First-principles data

compound  system  theory  remark  result
unsupported (111) nanosheet comprising 2 cationic layers of m-Hf0.5Zr0.5O2 (P21/c)  lateral cell dimensions optimized, areas counted as cut, Hf and Zr on alternating atomic planes, nothing adsorbed  HSE06 on r²SCAN+rVV10 geometries  not checked against measurements; the film left that phase as it relaxed, and what it became depends on the search; the k-mesh can miss a band edge  energy from the valence band maximum to the vacuum level (average of both surfaces) 8.49 eV; electron affinity E_vac − EC (avg. of both sides) 2.69 eV; calculated energy gap (counting any surface states) 5.81 eV
a free-standing (100) film of 6 cation layers cut from antipolar orthorhombic (Pbca) ZrO2  indexed on a 10.1 × 5.3 × 5.1 Å cell, with 1 HF taken up on each face per 27 Å² cell  one-shot HSE06 on r²SCAN+rVV10 orbitals and geometries  this method missed its lab check; sensitive to the arrangement of H; the k-mesh can miss a band edge  bulk-referenced ionization potential (average of the two surfaces) 9.07 eV
free-standing (010) slab of polar orthorhombic (Pca21) HfO2 with 8 cation layers  polar c axis, 2 O replaced with F (2 F per O) on each face of a 26 Å² surface cell  one-shot HSE06 on r²SCAN+rVV10 orbitals and geometries  this method missed its lab check; the k-mesh can miss a band edge  bulk-referenced ionization potential (average of the two surfaces) 8.50 eV
free-standing θ-Al2O3(001) slab (C2/m) with 6 cation layers  indexed on a 11.8 × 2.9 × 5.6 Å cell, 2×1 cell, with 1 × (O added as a peroxide) on each face per 34 Å² cell  r²SCAN+rVV10  the same calculation in HSE06 missed its lab check; the k-mesh can miss a band edge  bulk-referenced ionization potential (average of the two surfaces) 7.60 eV
freestanding anatase-phase (I41/amd) TiO2 nanosheet with (112) faces and 6 cation layers  without adsorbed species  HSE06 on r²SCAN+rVV10 geometries  not checked against measurements; the k-mesh can miss a band edge  energy from the valence band maximum to the vacuum level (average of both surfaces) 8.94 eV; electron affinity E_vac − EC (avg. of both sides) 5.09 eV; calculated energy gap (counting any surface states) 3.84 eV
free-standing β-Ga2O3 (001) slab (C2/m phase) with 6 cation layers  Miller indices referred to a 12.2 × 3.0 × 5.8 Å cell, 2×1 surface cell, 2 HCl adsorbed per 37 Å² cell on each surface  r²SCAN+rVV10  the same calculation in HSE06 missed its lab check; sensitive to the arrangement of H; the k-mesh can miss a band edge  bulk-referenced ionization potential (average of the two surfaces) 8.11 eV